DFT-HSE06 run on O monovacancy near the interface of ZnO(11-20) capped with amorphous Al2O3, distance to interface 1 = 1.7 Å, in a-Al2O3, Al coordination number 3 (remark: one site in one model; this method missed its lab check) finished: isotropic Al-27 hyperfine coupling constant of the atom with the largest spin density, charge state +1 = 656.2 MHz
DFT-HSE06 run on interstitial H near the a-Al2O3/a-SiO2 interface, z = 3.0 Å into a-Al2O3 (z = 0 at interface 1), nearest bonded atoms 1 O at q = +1 and 2 Al at q = -1 (remark: one site in one model; the H stays a proton, with its electrons on the stack's own atoms; this method missed its lab check) finished: isotropic Al-27 hyperfine coupling constant of the atom with the largest spin density, charge state 0 = 493.5 MHz
DFT-HSE06 run on As-vacancy defect near the interface of pseudomorphically strained Al0.25Ga0.75As on GaAs(001), z = 5.0 Å into Al0.25Ga0.75As, with z = 0 at interface 1, site surrounded by 1 Al and 3 Ga nearest neighbours (remark: one site in one model; this method missed its lab check) finished: isotropic Al-27 hyperfine coupling constant of the atom with the largest spin density, charge state +2 = 77.7 MHz